When a peroxide O-O bond arising from self-trapping of holes (net charge +2) in amorphous In-Ga-Zn-O with [In]:[Ga]:[Zn] = 5:1:6 (mean over sites at the top of the valence band, Fermi level at the conduction band minimum, against the perfect film) is calculated with HISS (remark: a learned potential made the glass; not checked against measurements, and a related check on crystals missed), the formation energy (charge +2) is 3.66 eV.
We ran rev-vdW-DF2 on CH2C(O)CHCO(ads) on Ru(10-11) (remark: this method missed its lab check) and found that its formation energy (against CH4(g), H2O(g) and H2(g)) is 2.88 eV.
When a-InGaZnO (In:Ga:Zn = 4:2:3) with one O atom replaced by N (at an O site originally bonded to Ga at 1.82 Å, Zn at 1.97 Å, Zn at 2.02 Å, In at 2.26 Å, Fermi level at the conduction band minimum, against ½N2 and ½O2) is calculated with DFT-HSE06 (remark: a learned potential made the glass; not checked against measurements, and a related check on crystals missed; a single hole may be bound too weakly; one site in one model), the formation energy (charge 0) is 5.14 eV.
We ran r2SCAN+rVV10//rev-vdW-DF2 on Al(N(CH3)2)(CH3) adsorbed on Mo(111) (remark: the same calculation in rev-vdW-DF2 missed its lab check) and found that its formation energy (against Al(s), CH4(g), NH3(g) and H2(g)) is -0.77 eV.